bare Mo(110) versus amorphous SiO2 with 4.1 OH per nm², initial uptake of bis(2,4-dimethylpentadienyl)ruthenium with no inhibitor, precursor at 10 Pa by transition-state theory on r2SCAN+rVV10 (no better than guessing on published processes) (remark: this method missed its lab check on sticking probabilities; first steps on ideal surfaces, not a film's selectivity; one patch of a glass that a learned potential made; the slab has a lower form; this approach missed its lab check on selectivity; uptake on Mo(110) may be too high; uptake on SiO2 is rough) => log10 of the uptake rate on Mo(110) over that on SiO2 (150 °C) 9.6, log10 of the uptake rate on Mo(110) over that on SiO2 (250 °C) 7.8, log10 of the uptake rate on Mo(110) over that on SiO2 (350 °C) 7.3
amorphous InGaZnO4 of low density (4.75 g/cm³), Ga atom (bonded to 4 O at 1.82 to 1.86 Å), defect-free, quenched sample 2 by LAK on r2SCAN geometries (remark: such values missed their lab check; a learned potential made the glass) => quadrupole coupling C_Q of ⁷¹Ga -16.4 MHz
ZrO₂ (polar orthorhombic Pca2₁) doped with Al on 6.25% of the cation sublattice and charge-balanced by vacancies on 1.56% of O sites, (001) film at -3% biaxial strain, one quasi-random Zr30Al2O63 cell by r2SCAN+rVV10 => effective coordination number of Al 5.3, mean bond length of Al 1.904 Å, effective coordination number of Zr 6.7, mean bond length of Zr 2.120 Å, effective coordination number of O 3.3, mean bond length of O 2.102 Å
amorphous oxide of Ga and Zn in the atomic ratio 5:1, Ga atom (neighbours O at 1.84, 1.87, 1.91, 1.97 and 2.08 Å; nearest metal Ga at 2.89 Å; 4.48 Å from the defect) at an O vacancy (charge +1; the missing O was bonded to 1 Ga and 2 Zn; nearest metals Ga at 1.9 Å, Zn at 2.3 Å, Zn at 2.5 Å, Ga at 3.3 Å and Ga at 3.5 Å) by HSE06 on r2SCAN geometries (remark: not checked against measurements; a learned potential made the glass; this method's Ga and In couplings were 30 to 70% too small in two measured radicals; the isotropic part lacks core polarization; this form is never the stable one in HSE06) => isotropic ⁶⁹Ga hyperfine coupling 35.8 MHz, principal ⁶⁹Ga hyperfine value (smallest in size) 33.8 MHz, principal ⁶⁹Ga hyperfine value (middle in size) 34.6 MHz, principal ⁶⁹Ga hyperfine value (largest in size) 39.1 MHz
cubic LuAl₂ (Fd3̄m, no. 227), native aluminum interstitial (Alᵢ) by r²SCAN (remark: not checked against measurements) => migration volume 1.4 Å³, Vineyard attempt frequency 1.5 THz, magnitude of the saddle's imaginary frequency 1.2 THz
wurtzite aluminium nitride (P6₃mc, no. 186), hydrogen replacing nitrogen (HN), neutral, H relaxed off the site, like an interstitial beside a vacancy, 1e20 defects/cm³ by HSE06 (partly with r2SCAN force constants) + T-matrix and Boltzmann transport (remark: the same calculation in r2SCAN missed its lab check) => mean phonon-defect scattering rate from the force-constant change alone (2 THz) 2.0 ns⁻¹, mean phonon-defect scattering rate from the force-constant change alone (3 THz) 17 ns⁻¹, mean phonon-defect scattering rate from the force-constant change alone (4 THz) 140 ns⁻¹, mean phonon-defect scattering rate from the force-constant change alone (6 THz) 140 ns⁻¹, mean phonon-defect scattering rate from the force-constant change alone (8 THz) 100 ns⁻¹, mean phonon-defect scattering rate from the force-constant change alone (12 THz) 110 ns⁻¹
the 180° domain wall on (31-40) in wurtzite MgSe, an IDB* with a kink every 3½ cells, whose step moves those kinks, at +3% biaxial strain across the polar axis by r²SCAN (remark: not checked against measurements) => wall energy 62.1 mJ/m², barrier for the whole wall to move one step 33.0 mJ/m², change in polarization across the wall 89.7 μC/cm²
anatase TiO₂(101) without adsorbates, reaction Ti(hfac)3* + Hhfac(g) → Ti(hfac)4* + H* (on O) at a top Ti atom (originally bonded to 5 O), 1.55 nm² cell by HSE06-D3(BJ)//r2SCAN+rVV10 (remark: not checked against measurements; a state may be metastable; crowded by its periodic images) => reaction energy of the ligand's uptake 0.05 eV
CF₂BrCF₂Br(g) + e⁻ → CF₂Br⁻(g) + CF₂Br(g), parent molecule: 1,2-dibromotetrafluoroethane by ωB97M-V//ωB97X-D3(BJ) (remark: not checked against measurements) => thermochemical threshold energy at 0 K 1.46 eV
cubic Cu (copper) (Fm3̄m, no. 225), pair of substitutional phosphorus atoms on the Cu sublattice, 108-site supercell by RPBE on rescaled r2SCAN geometries (remark: the same calculation in r2SCAN missed its lab check on indium's pairs in Cu and Ag; the two sharing one site, which wasn't tried, may be lower) => binding energy (of the most stable configuration found, positive if they attract) 0.040 eV
bare W(110), full inhibitor layer of phenylphosphonic acid (bound by PhPO3H2 → PC6H6O3* + ½ H2), 1.48 nm² cell, 2.0 molecules per nm² by RPBE//r2SCAN+rVV10 (remark: r2SCAN+rVV10 missed its lab check on layers' densities and losses) => mean reaction energy per molecule -2.13 eV, reaction energy of putting back the most weakly held molecule -1.48 eV
amorphous oxide of In and Zn in the atomic ratio 2:1, Zn atom (neighbours O at 1.90, 1.97, 1.99 and 2.02 Å; nearest metal Zn at 2.78 Å; 2.25 Å from the defect) at an O vacancy (charge +2; the missing O was bonded to 3 In and 1 Zn; nearest metals In at 2.1 Å, In at 2.2 Å, Zn at 2.3 Å, In at 2.7 Å and Zn at 3.2 Å) by r²SCAN (remark: such values missed their lab check; a learned potential made the glass; includes a lasting rearrangement of the glass) => quadrupole coupling C_Q of ⁶⁷Zn -13.3 MHz, field-gradient asymmetry η 0.83
Ruddlesden–Popper (RP) compound Sr₂ZrO₄, (001) film at -2% biaxial strain, space group Pbca, the ideal Ruddlesden-Popper cell's axes a ≤ b by PBEsol (remark: not checked against measurements) => lattice constant a 4.057 Å, lattice constant b 4.057 Å, lattice constant c 12.810 Å, volume per formula unit 105.41 Å³, mean bond angle at the anions that join octahedra 155.7 degrees
gas-phase dissociation Mg(OH)(OEt) → Mg(OH) + OEt by B2GP-PLYP-D3(BJ)//ωB97X-D3(BJ) (remark: not checked against measurements; a structure keeps a stray imaginary mode) => bond dissociation energy at 0 K 4.04 eV
wurtzite AlN co-doped with Ca (8.33% of cation sites) and Ti (8.33% of cation sites), (0001) film at -3% biaxial strain, one quasi-random Al40Ca4Ti4N48 cell, single domain by r2SCAN+rVV10 => clamped-ion piezoelectric constant e33 -0.65 C/m², internal-strain part of the piezoelectric constant e33 1.69 C/m², clamped-ion elastic constant C33 475 GPa
wurtzite GaN co-doped with Mg (8.33% of cation sites) and Ti (8.33% of cation sites), (0001) film at +2% biaxial strain, one quasi-random Ga40Mg4Ti4N48 cell by LDA (remark: the same calculation in r2SCAN+rVV10 missed its lab check) => optical permittivity perpendicular to c 6.12, optical permittivity along c 6.31
monoclinic HfZrO₄ (hafnium zirconate) (Pc, no. 7), tungsten replacing hafnium (WHf), net spin 0 μB at charge +2 and 1 μB at charge +1 by HSE06 (remark: such values missed their lab check) => emission width at 0 K (electron capture at charge +2) 0.52 eV
fluorinated α-phase Al₂O₃(0001) with 10.2 F per square nanometre, reaction Al(NMe2)* + 2 F* → Al vacancy + AlF2(NMe2)(g) at a top Al atom (originally bonded to 3 F and 3 O), in a rebuilt form of the surface, 1.37 nm² cell by RPBE//r2SCAN+rVV10 (remark: not checked against measurements; the starting site has a lower form; the surface has many rebuilt forms, and lower ones may exist) => desorption energy of the etch product 3.26 eV
orthorhombic Pca2_1 ZrO₂ with Gd and Ge on 6.25% and 3.12% of the cation sites and compensating V_O on 1.56% of the O sites, stress-free, one quasi-random Zr29Gd2GeO63 cell, single domain, axis 1 the long one and 3 along the polarization as counted from fluorite by PBEsol (remark: not checked against measurements; functionals disagree widely) => piezoelectric constant d33 -1.9 pm/V, piezoelectric constant d33,f of a clamped film (along c) -3.17 pm/V
gas-phase protolysis Rh(cod)Cp + N2H4 → Rh(NH2NH)(cod) + CpH, cod: 1,5-cyclooctadiene by transition-state theory with Eckart tunneling on PW6B95-D3(BJ)//ωB97X-D3(BJ) (remark: the same calculation in ωB97M-V missed its lab check on rates) => log10 of the rate constant in cm³ molecule⁻¹ s⁻¹ (100 °C, high-pressure limit) -33.9, log10 of the rate constant in cm³ molecule⁻¹ s⁻¹ (200 °C, high-pressure limit) -29.8, log10 of the rate constant in cm³ molecule⁻¹ s⁻¹ (300 °C, high-pressure limit) -27.2, log10 of the rate constant in cm³ molecule⁻¹ s⁻¹ (400 °C, high-pressure limit) -25.3
reaction SiBr* + H* → HBr* + Si* on Si-terminated hexagonal MoSi2(10-11) by harmonic transition-state theory on optB88-vdW//rev-vdW-DF2 (remark: the same calculation in rev-vdW-DF2 missed its lab check on barriers) => log10 of the forward rate constant in s⁻¹ (200 °C, per site at unit coverages) -5.5, log10 of the forward rate constant in s⁻¹ (300 °C, per site at unit coverages) -2.2, log10 of the forward rate constant in s⁻¹ (400 °C, per site at unit coverages) 0.1, log10 of the backward rate constant in s⁻¹ (300 °C, per site at unit coverages) 8.4
wurtzite GaN with La on 33.3% of the cation sites, (0001) film at +1% biaxial strain, one quasi-random Ga32La16N48 cell, uniform polarization reversal through the layered hexagonal structure by r2SCAN+rVV10 => volume per cation site (at the transition state) 30.23 Å³, c/a ratio (at the transition state) 1.677, calculated band gap (at the transition state) 1.10 eV
the reaction CH3CH(CH2)CH3* → CH3CH(CH2)CH2* + H* on Al/Ir-terminated IrAl(110) by harmonic transition-state theory on RPBE//rev-vdW-DF2 => log10 of the forward rate constant in s⁻¹ (200 °C) 6.7, log10 of the forward rate constant in s⁻¹ (300 °C) 7.6, log10 of the forward rate constant in s⁻¹ (400 °C) 8.3, log10 of the backward rate constant in s⁻¹ (300 °C, per site at unit coverages) 6.1
e + GeH₂(NH₃) → H + GeH(NH₃)+ + 2e (dissociative ionization, gas phase) by ωB97M-V//ωB97X-D3(BJ) (remark: not checked against measurements) => thermochemical threshold energy at 0 K 9.25 eV
the aqueous cleavage of the Si-H bond of Si(SiH3)F2-H (a cluster model of silicon) by OH⁻, 3 further explicit waters, etchant at 1 mol/L, associative path by ωB97M-V/SMD//B3LYP-D4 (remark: this method missed its lab check) => Gibbs energy of the reactant complex relative to the separated reactants (25 °C) 33.6 kJ/mol, Gibbs energy of the intermediate relative to the separated reactants (adduct, 25 °C) -57.8 kJ/mol, Gibbs energy of the second transition state relative to the separated reactants (Si-H breaks and 3 H transfers, 25 °C) 20.0 kJ/mol, Gibbs energy of the product complex relative to the separated reactants (25 °C) -146.8 kJ/mol
aluminum–tungsten neutral-atom pair in isolation, lowest electronic state found, head-on collision, by centre-of-mass energy by scalar-relativistic r2SCAN (remark: not checked against measurements; lacks spin-orbit coupling, which matters here) => distance of closest approach (at 1 eV) 1.916 Å, distance of closest approach (at 3 eV) 1.794 Å, distance of closest approach (at 10 eV) 1.564 Å, distance of closest approach (at 30 eV) 1.306 Å, distance of closest approach (at 100 eV) 1.031 Å
the gas-phase dissociative ionization e⁻ + CrOBr3 → CrBr3 + O⁺ + 2 e⁻ by r2SCAN-D4//ωB97X-D3(BJ) (remark: not checked against measurements) => thermochemical threshold energy at 0 K 18.43 eV
m-phase ZrO₂ with P21/c symmetry, clamped to the polar phase's (011) plane at +2% biaxial strain, in its own lowest orientation by r²SCAN (remark: not checked against measurements) => shortest edge of the pseudocubic cell 4.943 Å, middle edge of the pseudocubic cell 5.073 Å, longest edge of the pseudocubic cell 5.392 Å
Sb in place of one Nb atom 0.7 Å below the Si-terminated NbSi2(10-12) surface, Sb relaxes off the site by r2SCAN+rVV10 on rescaled rev-vdW-DF2 geometries (remark: the same calculation in rev-vdW-DF2 missed its lab check on pure metals) => substitution energy (Sb taken from gaseous SbH3 minus 3/2 H2, Nb returned to solid Nb) 0.12 eV
amorphous Si₃N₄ surface with 4.3 NH₂ nm⁻² and 4.3 NH nm⁻², reaction N-H* + MoCp2H2 → N-MoH2(C5H5)* + CpH (MoCp2H2 = bis(cyclopentadienyl)dihydridomolybdenum) at a full inhibitor layer of acetylacetone (enol) (bound by Hacac + NH2* → C5H7O2* + NH3; 3.4 per nm²), less one molecule per cell,, 1.16 nm² cell, gas at 10 Pa by transition-state theory on optB88-vdW//r2SCAN+rVV10 (remark: not checked against measurements; a spectator ligand has slipped on or left its metal; its edge-sharing tetrahedra may be unusually reactive; one patch of a glass that a learned potential made; the slab has a lower form; with estimated vibrations) => Arrhenius activation energy of the reaction from the adsorbed state (250 °C) 3.02 eV, log10 of the rate constant of the reaction from the adsorbed state in s⁻¹ (250 °C) -17.6, log10 of the reverse rate constant in s⁻¹ (250 °C) 11.9, log10 of the reaction probability per collision (250 °C) -26.8
gas-phase reaction SiI3CH2CHCH2 → SiI2CHCHCH2 + HI by rev-vdW-DF2//PBE0-D3(BJ) (remark: the same calculation in ωB97M-V missed its lab check on main-group barriers; the saddle lies below the separated products) => activation enthalpy at 298 K (one step) 240.3 kJ/mol
one Na atom on free-standing pristine graphene, at 6% biaxial tension by r2SCAN+rVV10 (remark: not checked against measurements) => barrier to pass through the sheet from where it lands 10.86 eV